First-principles data

1. CuInO<sub>4</sub>Zr (R3m): r2SCAN meta-GGA total magnetic moment per atom 0.00 μB per atom
2. AsBaCs (F-43m): r²SCAN+rVV10 total magnetic moment per atom 0.00 μB per atom